Calculated properties

According to B3LYP-D4/C-PCM, the third intermediate in the aqueous cleavage of the Ge-O bond of Ge(OH)3-OGeH3 (a cluster model of GeO2) by H2O2 (keeping its O-O bond) (3 further explicit waters, etchant at 1 mol/L, associative path; at this point: adduct) has a Ge-O distance (bond to the leaving group) of 1.982 Å.
At the B3LYP-D4/C-PCM level, the first intermediate (IM1) of the aqueous Ge(OH)₃-OGe(OH)₃ + HF reaction (Ge–O cleavage, GeO₂ cluster model) (3 further explicit waters, etchant at 1 mol/L, associative path; at this point: adduct) shows a Ge-O distance (bond to the leaving group) of 1.892 Å, a Ge-F distance (new bond) of 1.875 Å and an angle between the new bond and the bond to the leaving group of 179 degrees.
According to B3LYP-D4/C-PCM, the second intermediate in the aqueous cleavage of the Ge-O bond of Ge(OH)3-OSiH3 (a cluster model of SiGe's oxide) by acetic acid (3 further explicit waters, etchant at 1 mol/L, associative path; at this point: adduct) has a Ge-O distance (bond to the leaving group) of 2.092 Å.
According to B3LYP-D4/C-PCM, the fifth transition state in the aqueous cleavage of the Ge-O bond of Ge(OH)F2-OGe(OH)3 (a cluster model of GeO2) by HF (3 further explicit waters, etchant at 1 mol/L, associative path; at this point: Ge-O breaks) has a Ge-O distance (bond to the leaving group) of 2.727 Å and a magnitude of the imaginary frequency of 46 cm-1.
According to B3LYP-D4/C-PCM, the intermediate in the aqueous cleavage of the Ge-O bond of GeH2(GeH3)-OH (a cluster model of germanium) by H3PO4 (3 further explicit waters, etchant at 1 mol/L, associative path; at this point: adduct) has a Ge-O distance (bond to the leaving group) of 2.503 Å.
At the B3LYP-D4/C-PCM level, the third intermediate in the aqueous cleavage of the Ge-O bond of GeF3-OGe(OH)3 (a cluster model of GeO2) by HCl (3 further explicit waters, etchant at 1 mol/L, its parts already together, associative path; at this point: adduct) shows a Ge-O distance (bond to the leaving group) of 1.975 Å, a Ge-Cl distance (new bond) of 2.242 Å and an angle between the new bond and the bond to the leaving group of 92 degrees.
At the B3LYP-D4/C-PCM level, the second transition state for Ge–O bond cleavage in Ge(OH)₃-OGeH₃ (GeO₂ cluster model) by HF in aqueous solution (3 further explicit waters, etchant at 1 mol/L, associative path; at this point: H transfer) shows a Ge-O distance (bond to the leaving group) of 1.881 Å and a magnitude of the imaginary frequency of 347 cm-1.
At the B3LYP-D4/C-PCM level, the second transition state in the aqueous cleavage of the Ge-O bond of Ge(OH)3-OSiH3 (a cluster model of SiGe's oxide) by acid hydrolysis with H3O⁺ (3 further explicit waters, etchant at 1 mol/L, associative path; at this point: H transfer) shows a Ge-O distance (bond to the leaving group) of 1.921 Å and a magnitude of the imaginary frequency of 390 cm-1.
At the B3LYP-D4/C-PCM level, the second intermediate in the aqueous cleavage of the Ge-O bond of Ge(OH)3-OSi(OH)3 (a cluster model of SiGe's oxide) by HF (3 further explicit waters, etchant at 1 mol/L, associative path; at this point: adduct) shows a Ge-O distance (bond to the leaving group) of 2.042 Å, a Ge-F distance (new bond) of 1.826 Å and an angle between the new bond and the bond to the leaving group of 179 degrees.
According to ωB97X-D3(BJ), gaseous Ge(O)Me2⁺ (doublet, cation of: dimethyloxogermanium) has a Ge-O distance of 1.737 Å, a Ge-C distance (center to ligand) of 1.909 Å, a C-Ge-C angle of 133 degrees, a smallest C-Ge-O angle of 113 degrees and a largest C-Ge-O angle of 114 degrees.
At the B3LYP-D4/C-PCM level, the second intermediate in the aqueous cleavage of the Ge-O bond of GeCl(OH)2-OGeH3 (a cluster model of GeO2) by HF with H3O⁺ (3 further explicit waters, etchant at 1 mol/L, its parts already together, associative path; at this point: adduct) shows a Ge-O distance (bond to the leaving group) of 1.954 Å, a Ge-F distance (new bond) of 1.833 Å and an angle between the new bond and the bond to the leaving group of 176 degrees.
At the B3LYP-D4/C-PCM level, the third activated complex of the reaction in which an aqueous OH⁻ ion breaks the germanium–oxygen bond of the GeO₂ model compound GeCl₃-OGeH₃ (3 further explicit waters, etchant at 1 mol/L, associative path; at this point: 2 H transfers) shows a Ge-O distance (bond to the leaving group) of 1.881 Å and a magnitude of the imaginary frequency of 416 cm-1.